DFT results

formula & system & method & remark & quadrupole coupling C_Q of ¹⁷O [MHz] & field-gradient asymmetry η \\
\hline
a-InGaZnO4 at a low density of 4.75 g/cm³ & O atom (bonded to 2 In and 1 Zn at 1.92 to 2.13 Å), pristine, quenched model 7 & r2SCAN & such values missed their lab check; a learned potential made the glass & -5.12 & 0.89 \\